Simulation summary

AuMn (space group Pm-3m), on the lattice of VMn by PBE -> net magnetic moment μ 1.65 Bohr magnetons per atom
CoCuNi₂ (space group P2/m, monoclinic) by PBEsol -> net magnetic moment μ 0.71 Bohr magnetons per atom
AgF₄Fe (space group Cmmm, orthorhombic), -0.5% uniaxial strain along [100] by PBE+U -> net magnetic moment μ 0.00 Bohr magnetons per atom
Ca₄Fe₉O₁₇ (space group C2, monoclinic) by PBE+U -> net magnetic moment μ 0.47 Bohr magnetons per atom
rhombohedral LiNiO₂, +1.6% biaxial strain in the (0001) plane by WC -> net magnetic moment μ 0.25 Bohr magnetons per atom
S₈TaTi₂V (space group Cmm2, orthorhombic) by PBEsol -> net magnetic moment μ 0.11 Bohr magnetons per atom
GeMnRh (space group Ima2, orthorhombic) by PBE -> net magnetic moment μ 1.28 Bohr magnetons per atom
AlCoLa₂O₆ (space group P4/mmm, tetragonal) by PBE -> net magnetic moment μ 0.12 Bohr magnetons per atom
Ta2NbMoCo8 (space group P3m1), +1.6% uniaxial strain along [0001], other dimensions held by PBEsol -> net magnetic moment μ 0.46 Bohr magnetons per atom
Co₂FeMnNi₄ (space group Pmm2, orthorhombic), +2.4% uniaxial strain along [001] by PBEsol -> net magnetic moment μ 1.38 Bohr magnetons per atom
tetragonal La₄Ni₃O₁₀ by PBEsol (remark: doubtful) -> net magnetic moment μ 0.03 Bohr magnetons per atom
Hf₂O₈TiV (space group P2, monoclinic) by PBEsol -> net magnetic moment μ 0.08 Bohr magnetons per atom